Computed values

| compound | system | method | remark | decadic logarithm of the maximum rate coefficient in s⁻¹ at 300 °C in 100 Pa of N2 |
|---|---|---|---|---|
| the gas-phase reaction Al(EtCp)(CH3)2 → Al(CH3)3 + cyclo[C(CH2)CHCHCHCH] | - | transition-state theory on CCSD(T)//PBE0-D3(BJ) with Lindemann falloff | the same calculation in ωB97M-V missed its lab check on main-group rates; a bond opens before this saddle, over an unknown barrier | -4.9 |
| the gas-phase reaction MoF5 → MoF4 + F | - | a collision-limit estimate on CCSD(T)//PBE0-D3(BJ) with Lindemann falloff | not checked against measurements | -17.9 |
| gas-phase reaction SiI3CH3 → CH3 + SiI3 | - | a collision-limit estimate on r2SCAN-D4//PBE0-D3(BJ) with Lindemann falloff | not checked against measurements | -10.6 |
| gas-phase reaction CuO → Cu + O | - | a collision-limit estimate on r2SCAN-D4//PBE0-D3(BJ) with Lindemann falloff | not checked against measurements | -21.8 |
| gas-phase reaction Al(iPr-amd)(C2H5)2 → Al(iPr-amd)(C2H5) + C2H5 | iPr-amd: N,N'-diisopropylacetamidinate | a collision-limit estimate on ωB97M-V//PBE0-D3(BJ) with Lindemann falloff | not checked against measurements | -11.8 |
| the gas-phase reaction SiH3OCH(CH3)2 → SiH2OCH(CH3)2 + H | - | a collision-limit estimate on PBE0-D3(BJ) with Lindemann falloff | not checked against measurements | -16.4 |
| the gas-phase reaction Al(dmap)Cl2 → AlCl2 + dmap | dmap: 1-dimethylamino-2-propoxide | a collision-limit estimate on PBE0-D3(BJ) with Lindemann falloff | not checked against measurements | -30.6 |
| gas-phase reaction SiI2 → SiI + I | - | a collision-limit estimate on PBE0-D3(BJ) with Lindemann falloff | not checked against measurements | -14.9 |
| gas-phase reaction MoCl4 → MoCl3 + Cl | - | a collision-limit estimate on CCSD(T)//PBE0-D3(BJ) with Lindemann falloff | not checked against measurements | -13.0 |
| gas-phase reaction Al(C2H5)2(CH3O) → Al(C2H5)(CH3O)(CH2) + CH3 | - | a collision-limit estimate on CCSD(T)//PBE0-D3(BJ) with Lindemann falloff | not checked against measurements | -11.9 |
| gas-phase reaction Mo((CH3)3CN)2Cl2 → Mo(CH3C(CH3)N)((CH3)3CN)Cl2 + CH3 | - | a collision-limit estimate on r2SCAN-D4//PBE0-D3(BJ) with Lindemann falloff | not checked against measurements | -0.9 |
| the gas-phase reaction CH3N(CH3)CHO → CH3N(CH3)CO + H | - | a collision-limit estimate on ωB97M(2)//PBE0-D3(BJ) with Lindemann falloff | not checked against measurements | -18.9 |